We ran r2SCAN+rVV10 on Sb_6 on the (101) face of α-cristobalite SiO2, single silanol number 4.9 OH/nm² (lowest-energy 3D or upright configuration) and found that its shortest Sb-Sb distance within the cluster is 2.85 Å, its shortest distance to a surface H atom is 2.99 Å, its net Bader charge on the cluster is 0.10 e, its net Hirshfeld spin moment on the cluster is 0.0 μB and its adhesion energy against the free cluster frozen in this shape (positive if bound) is 0.69 eV.
When a 5-atom Sb cluster on bare TiN(111), ending in Ti (lowest heaped or upright form) is calculated with GGA-PBEsol (remark: the slab's magnetism may be an artefact; the heaped form may be barely stable, or a saddle), the shortest Sb-Sb distance within the cluster is 2.73 Å, the shortest distance to a surface Ti atom is 2.63 Å, the net Bader charge on the cluster is -2.33 e, the net Hirshfeld spin moment on the cluster is 0.0 μB and the adhesion energy against the free cluster frozen in this shape (positive if bound) is 11.86 eV.
When a 4-atom Sb cluster on Cu(111) (lowest flat-lying form) is calculated with r2SCAN+rVV10, the shortest Sb-Sb distance within the cluster is 2.94 Å, the shortest distance to a surface Cu atom is 2.57 Å, the net Bader charge on the cluster is 0.25 e, the net Hirshfeld spin moment on the cluster is 0.0 μB and the adhesion energy against the free cluster frozen in this shape (positive if bound) is 7.70 eV.
When Sb_3 on clean α-Al2O3(0001) (lowest-energy 3D or upright configuration) is calculated with r2SCAN+rVV10, the shortest Sb-Sb distance within the cluster is 2.64 Å, the shortest distance to a surface O atom is 2.18 Å, the net Bader charge on the cluster is 0.00 e, the net Hirshfeld spin moment on the cluster is 0.9 μB and the adhesion energy against the free cluster frozen in this shape (positive if bound) is 1.78 eV.